Computed values

crystal, space group, case, theory, result
BeMg4Se5, I-4, -, PBEsol+D3(BJ), calculated min. direct gap 2.796 eV
NaBa2Sr2B3N6, "Fmmm, #69", -, HSE06, calculated min. direct gap 3.810 eV; harmonic mean of the directional hole effective masses 0.756 m_0
zinc blende SiGe, "F-43m, #216", -, PBE0, calculated min. direct gap 3.365 eV
NaGaS2, "I-42d, #122", -, SCAN0, calculated min. direct gap 4.783 eV
Al4ZrGeS10, "Amm2, #38", "(100) biaxial strain, ε = -0.5%", TASK, calculated min. direct gap 1.304 eV
SnSi4O9, "C2, #5", pressurized to 6 GPa, HSE06, calculated min. direct gap 4.456 eV; harmonic mean of the directional hole effective masses 2.411 m_0
K2CdTiO4, "I-4, #82", "+2.25% shear, axes [001] and [110]", evGW0@PBEsol, calculated min. direct gap 5.262 eV
HfGeSi2O8, "Pm, #6", -, HSE06, calculated min. direct gap 3.715 eV; harmonic mean of the directional hole effective masses 1.563 m_0
CS2, Pa-3, at 1.5 GPa, r²SCAN0, calculated min. direct gap 4.824 eV
C15H10O2, "P-1, #2", -, optB86b-vdW, calculated min. direct gap 1.661 eV
InGa2TeSe2, -, "ultrathin sheet, uniaxial strain of +2% in the sheet plane, transverse to the shortest primitive vector", r²SCAN, calculated min. direct gap 1.506 eV
thiourea (CH4N2S), "Pnma, #62", pressurized to 4.5 GPa, DD-RSH-CAM, calculated min. direct gap 5.569 eV